DFT results

| Crystal | Case | Method | Remark | Stable charge state with the Fermi level at the VBM of orthorhombic Hf₀.₅Zr₀.₅O₂ [e] | Favoured charge state with the Fermi level at the conduction band edge of orthorhombic Hf₀.₅Zr₀.₅O₂ [e] |
|---|---|---|---|---|---|
| V_O near the orthorhombic Hf₀.₅Zr₀.₅O₂(100)/amorphous SiO₂ interface | at a depth of 1.9 Å in amorphous SiO₂ from interface 1, 2-fold coordinated by Si | HISS | one site in one model; shallow levels aren't counted; the defect moves or rebonds away from this site; a nearby site is lower; a lower state of another sort isn't counted | 2 | 0.00 |